{"compound": "4H-SiC", "system": "point defect Pd_C, 4H structure, h site of the C sublattice, charge-neutral defect", "method": "HSE06", "remark": "from a small supercell, whose images affect the defect strongly", "on-site spring constant k_min of palladium in the most compliant direction [eV/Å²]": 13.7, "on-site IFC of Pd (intermediate axis) [eV/Å²]": 14.7, "largest eigenvalue of the on-site force-constant matrix of Pd [eV/Å²]": 23.8}